Pa2FePt3Si4 (P-4m2) | r2SCAN meta-GGA | EFG tensor eigenvalue V_zz for Fe -2.30 ×10²¹ V/m² | η_Q(Fe) 0.00
Ni2V4O9 (Cc) | r²SCAN+U shifted to the HSE06 gap | refractive index at 589 nm in a direction 6° from the a axis 2.72 | refractive index n along [010] at λ = 589 nm 2.85 | refractive index at 589 nm for light polarized nearly perpendicular to the ab plane 3.05
BaRh4As12 (Im-3) | r2SCAN meta-GGA | bulk modulus 118 GPa
Rh2CoGa (Fm-3m) | r2SCAN meta-GGA | NN Rh–Co separation 2.57 Å | NN Rh–Ga separation 2.57 Å
LaCuNb2O7Br (P4/mmm) | r2SCAN meta-GGA | density of states effective mass for electrons 2.3 m0 | effective density of states for electrons at T = 300 K 9e+19 cm^-3 | E(next same-spin CB) − E(lowest CB) 1.64 eV | hole effective mass 0.81 m0 | effective hole mass for density of states calculations 2.4 m0 | N_V (300 K) 9.5e+19 cm^-3
MgFe5 (F-43m) | r2SCAN meta-GGA | formation energy 0.19 eV/atom
Cu2HgSiSe3S (Cm) | r2SCAN meta-GGA | EFG tensor eigenvalue V_zz for Cu -1.54 ×10²¹ V/m² | η_Q(Cu) 0.37 | magnitude of the Cu quadrupole coupling constant 8.20 MHz | highest nuclear quadrupole resonance frequency of copper 4.19 MHz | EFG tensor eigenvalue V_zz for Si -0.59 ×10²¹ V/m² | η_Q(Si) 0.78
orthorhombic samarium cobaltate | r²SCAN+U | convex hull distance ΔE_hull 0.0 meV per atom | ρ_calc 8.08 g/cm^3; vs experiment: density 8.04 g/cm³ (perovskite, from unit-cell volume)
PdCu5Zn2 (Pbam) | r2SCAN meta-GGA | abs. cross section per particle volume (small sphere in water, 400–700 nm) 25 μm²/μm³ | abs. cross section per particle volume (small sphere in water, 700–1350 nm) 2.4 μm²/μm³
SrFeSn3 (I4mm) | r2SCAN meta-GGA | size of the spin moment per iron atom with spin-orbit interaction included 2.41 Bohr magnetons | net spin moment with SOC 1.94 μB per formula unit
TiNiSn (Pnma) | r2SCAN meta-GGA | (ρλ)_max (worst transport axis) 26.8 ×10⁻¹⁶ Ω m²
Ca5Mg (C2/m) | r2SCAN meta-GGA | average Bader charge of Mg -3.44 e
TmYH2Br4 (P-6m2) | r²SCAN+rVV10 shifted to the HSE06 gap (remark: 4f levels left out) | threshold energy for direct absorption of 1 per micrometer 4.67 eV | theoretical absorption threshold measured from the band-gap energy 0.10 eV | threshold energy for direct absorption of 10 per micrometer 4.98 eV | linear absorption coefficient (direct transitions, 589 nm) 0.00 per μm | ideal solar cell efficiency for a 0.5 μm thick absorber with direct absorption only 0.0 %
BaSr2CaIn4 (R-3m) | r2SCAN meta-GGA | intensity reflection coefficient at 450 nm 61 % | intensity reflection coefficient at 550 nm 61 % | intensity reflection coefficient at 633 nm 65 % | intensity reflection coefficient at 650 nm 66 %
Ba2Au2In (Cmmm) | r2SCAN meta-GGA | formation energy -0.73 eV/atom
Ba5Au4In (P4/mmm) | r2SCAN meta-GGA | EFG tensor eigenvalue V_zz for In -11.1 ×10²¹ V/m² | η_Q(In) 0.00 | magnitude of the In quadrupole coupling constant 207 MHz | highest nuclear quadrupole resonance frequency of indium 34.5 MHz